CoGe (Pm-3m), on the lattice of RuGe / LDA (remark: doubtful) / density of states within about 0.2 eV of the Fermi energy: 0.788 states/eV per atom / spin polarisation in the vicinity of the Fermi level: -35.82 %